Calculated properties

When tetragonal MnCoPd3Ni3 (P-4m2) is calculated with r²SCAN, the net spin moment is 1.15 μB/atom.
We ran PBE+U on Hg2NiF4 (Imma) and found that its net spin moment is 0.29 μB/atom.
When CrBr3 (R-3) (-1.5% biaxial strain in the (0001) plane, other dimensions held) is calculated with r2SCAN+rVV10, the net spin moment is 0.75 μB/atom. Measurements on unstrained CrBr3 (BiI3 type, R-3) find a saturation moment per atom of 0.75 μB (saturation magnetization, easy axis c).
We ran LDA on tetragonal La2FeAlO6 (P4/mmm) and found that its net spin moment is 0.23 μB/atom.
We ran r²SCAN on orthorhombic Mn4Se3Te (Pmm2) (-2.4% uniaxial deformation along [100]) and found that its net spin moment is 0.00 μB/atom.
We ran r²SCAN on trigonal PtNi (P-3m1) and found that its net spin moment is 0.59 μB/atom. In experiments on PtNi (disordered, Fm-3m), the saturation moment per atom is 0.25 μB (disordered, vibrating sample magnetometer).
When Pb2SbVO6 (Pmm2) is calculated with GGA-PBE, the net spin moment is 0.04 μB/atom.
We ran LDA on Ta2Mo2Se5Te3 (P3m1) and found that its net spin moment is 0.00 μB/atom.
We ran r²SCAN on MgCuVF6 (P-31c) and found that its net spin moment is 0.22 μB/atom.
We ran GGA-PBE on TiVO4 (I-4m2) (at 16 GPa) and found that its net spin moment is 0.15 μB/atom.
When Nb3NiSe6 (P6322) is calculated with GGA-PBE (remark: not the ground state), the net spin moment is 0.14 μB/atom.
When rhombohedral CrTaC2 (R-3m) (spins antiparallel between neighbouring (0001) planes) is calculated with GGA-PBE, the net spin moment is 0.00 μB/atom.
We ran GGA-PBE on tetragonal SmZnSi (P4/nmm) and found that its net spin moment is 2.00 μB/atom.
We ran PW91 on FeB-type MnB and found that its net spin moment is 0.92 μB/atom. Measurements on it find a saturation moment per atom of 0.96 μB (extrapolated to 0 K).
We ran GGA-PBE on D03-type Cr3Al (remark: doubtful) and found that its net spin moment is 0.73 μB/atom.
When HfV2IrO8 (C2/m) is calculated with GGA-PBE, the net spin moment is 0.08 μB/atom.
When orthorhombic Fe6CoPd (Amm2) (lattice fixed to that of Fe6CoNi) is calculated with SCAN, the net spin moment is 2.32 μB/atom.
When NdGa (Cmcm) is calculated with GGA-PBE, the net spin moment is 1.83 μB/atom.
We ran GGA-PBE on Ni2PCl (P3m1) and found that its net spin moment is 0.13 μB/atom.
We ran RPBE on VOTe (Pmn21) and found that its net spin moment is 0.59 μB/atom.
We ran MS2 on orthorhombic CuInF4 (Cmmm) and found that its net spin moment is 0.04 μB/atom.
When hexagonal Mn4InGaO7 (P6_3/mmc) is calculated with r²SCAN, the net spin moment is 0.00 μB/atom.
We ran GGA-PBE on tetragonal Ta5Fe4Si4 (I4/m) and found that its net spin moment is 0.00 μB/atom.
When tetragonal AgLiMnS2 (I-4m2) (lattice fixed to that of AgLiZnS2) is calculated with GGA-PBEsol, the net spin moment is 0.93 μB/atom.